| Crystal | Space group | System | Functional | Remark | Result |
|---|---|---|---|---|---|
| clean Si₀.₅Ge₀.₅(001)(2×1) | - | gain peak (mostly the Si-H stretch of SiH bonded to two Ge and Si) in the infrared difference spectrum (after less before, reacting groups only, field normal to the surface, 20 cm-1 line width) of the step BH3(g) → BH2* + H* (at the two atoms of one dimer (bare Si and bare Si)), 2.5 nm² cell | r2SCAN+rVV10 | the product may have lower forms | ω_harm 2124 cm^-1 |
| amorphous Ga2O3 | - | O atom (bonded to 3 Ga; 4.00 Å from the defect) at an O vacancy holding one H (charge -1; as H on metal; the missing O was bonded to 3 Ga; nearest metals Ga at 1.4 Å, Ga at 1.7 Å, Ga at 2.1 Å, Ga at 3.1 Å and Ga at 3.5 Å) | LAK on r2SCAN geometries | such values missed their lab check; a learned potential made the glass; metals trap two of the electrons | ¹⁷O quadrupole coupling constant (C_Q) 5.19 MHz |
| reaction Rh(EtCp)(chd)* + H* → Rh(chd)* + EtCpH* on Rh(111) precovered with 10.2 H per nm² | - | 1.57 nm² cell, EtCpH: 1-ethylcyclopentadiene, chd: 1,3-cyclohexadiene | RPBE//rev-vdW-DF2 | the path may rise further; only an estimate, as no saddle converged | barrier height from the separately adsorbed reactants 1.18 eV |
| gas-phase proton-transfer reaction Sn(CH₃)(NH₂)₃ + NH₃ → Sn(NH₂)₄ + CH₄ | - | - | PW6B95-D3(BJ)//ωB97X-D3(BJ) | - | Δ_rH(298 K) -24.4 kJ/mol |
| amorphous mixed oxide of indium, gallium and zinc in the atomic proportions 3:1:1 | - | In atom (bonded to 6 O; 2.32 Å from the defect) at an O vacancy holding one H (charge +1; as H on metal; the missing O was bonded to 3 In; nearest metals In at 2.0 Å, In at 2.1 Å, In at 2.3 Å, Zn at 2.8 Å and Ga at 3.3 Å) | r²SCAN | not checked against measurements; a learned potential made the glass; includes a lasting rearrangement of the glass; without the cell's charged background, about 0.2 eV higher per unit of positive charge; with the core hole its sign may differ | initial-state contribution to the In 1s binding energy shift from the average over In atoms in the defect-free film 0.17 eV; initial-state In 1s core-level binding energy shift relative to the same atom in the defect-free structure 0.39 eV |
| CoSi2 | Fm-3m | dissolved Cr, rich limits set by the pure elements or spontaneous vacancies, ignoring other compounds | r²SCAN | not checked against measurements | equilibrium interstitial diffusion activation energy Q in the Co-rich limit, measured from its lowest-energy site 3.22 eV; equilibrium interstitial diffusion activation energy Q in the Si-rich limit, measured from its lowest-energy site 3.22 eV |
| lithium and niobium co-doped GaN, hexagonal BN-like polymorph with planarity enforced, 4.17% and 4.17% of cation sites respectively | - | stress-free, one quasi-random Ga44Li2Nb2N48 cell | LDA | not checked against measurements | energy difference from the wurtzite phase, E − E_wurtzite 375.1 meV per formula unit |
| double-layer MoSSe with AbA BcB stacking order and S-terminated outer surfaces (planes S, Mo, Se, Se, Mo, S) | - | at -2% biaxial strain, sites lettered from the bottom, anions in capitals | optB86b-vdW | not checked against measurements; sensitive to the choice of valence shells | spacing of the atomic planes bounding the van der Waals gap 3.263 Å |
| isolated slab with 5 metal-atom layers built from bulk P42/nmc Hf₀.₅Zr₀.₅O₂ in the (101) orientation | - | indexed on a 3.6 × 3.6 × 5.2 Å cell, Hf and Zr in alternate planes, with 4 HF taken up on each face per 45 Å² cell | r2SCAN+rVV10 | not checked against measurements; it may have no barrier to the lower form; only metastable | excess energy over the most stable geometry identified for the same slab 5 meV per cation |
| InP | No. 216 | brittle cleavage on a (110) plane containing an interstitial hydrogen layer, 2.03 H per nm² or 1 per 2 primitive cells of the plane, neutral cell, cut between atomic planes 2.09 Å apart, with In and P outermost on both sides, with H on the relaxed surface after cleaving | r²SCAN | may be a surface state | vacuum-referenced binding energy of the highest occupied state of the H-bearing face 4.36 eV |
| reactant complex of the gas-phase protolysis Ru(EtCp)(dmpd) + HCOOH → Ru(HCOO)(dmpd) + EtCpH | - | singlet; EtCpH: 1-ethylcyclopentadiene, dmpd: 2,4-dimethylpentadienyl | ωB97X-D3(BJ) | - | entropy relative to the separated reactants at 298 K and 1 bar -162.7 J/(mol K); Hirshfeld group charge Q of the atoms originating from the first reactant 0.07 e |
| the reaction H2* + Cl* → HCl* + H* on Al-terminated Al3Ta(110) precovered with 8.6 Cl per nm² | - | 1.4 nm² cell | r2SCAN+rVV10//rev-vdW-DF2 | the same calculation in rev-vdW-DF2 missed its lab check on clean surfaces' barriers; the surface itself rearranges; the layer rearranges into a lower form than its reference; the layer has a lower arrangement that the search missed; may include a further rebuilding of the surface | reverse activation energy relative to the separately adsorbed products 1.61 eV |
| Ru substituting for Al at the coincidence interface of Al3Sc(111) with Ru(0001) | - | one solute atom per 0.87 nm², matched at 3:13 surface cells, rotated by 16.1°, Ru strained by 2.7% and 2.7% | r²SCAN | not checked against measurements; an idealized interface, with no sites tried inside the Ru; the conductor would break within itself first | E_seg^FS, substitutional solute from bulk Al₃Sc to the Al₃Sc fracture surface (negative = bound) 0.43 eV |
| MoP | No. 187 | cleavage fracture on (10-11) planes, WC-type structure, cut between atomic planes 1.75 Å apart, with Mo outermost on one side and P on the other | PBEsol on rescaled r2SCAN geometries | not checked against measurements; may be of another magnetic state | Griffith work of fracture after relaxation in a 1×1 in-plane cell (both fracture surfaces together) 4.58 J/m2; unrelaxed cleavage energy (total for both faces) 5.01 J/m2; rigid-block cohesive strength estimated at the separation of maximum traction in r2SCAN 39.3 GPa |
| amorphous In-Zn oxide (In:Zn = 1:1) | - | O atom (bonded to 2 In and 2 Zn; 3.39 Å from the defect) at an O vacancy with one H 3.6 Å away (charge -1; as H on metal; the missing O was bonded to 1 In and 3 Zn; the metals nearest to the vacant site are In at 2.0 Å, Zn at 2.1 Å, In at 2.4 Å, In at 2.6 Å and Zn at 3.1 Å) | r²SCAN | not checked against measurements; a learned potential made the glass; it may ionize in a larger cell; metals trap two of the electrons, and in HSE06 such forms are almost never as stable as charge +1; without the cell's charged background, about 0.2 eV higher per unit of positive charge; with the core hole its sign may differ | initial-state contribution to the O 1s binding energy shift from the average over O atoms in the defect-free film 0.31 eV; initial-state O 1s core-level binding energy shift relative to the same atom in the defect-free structure -0.11 eV |
| the aqueous equilibrium [TiO(C2H4NO2)(OH)3(H2O)]²⁻ + C2H5NO2 ⇌ [TiO(C2H4NO2)2(OH)2]²⁻ + 2 H2O | - | ligand, in any protonation state: glycinate | r2SCAN-D4/SMD//B3LYP-D4 with 12 explicit outer waters | not checked against measurements, and ωB97M-V/SMD's mean absolute error on binding constants is 2.5 log units | log10(K_eq) at T = 25 °C 4.5 |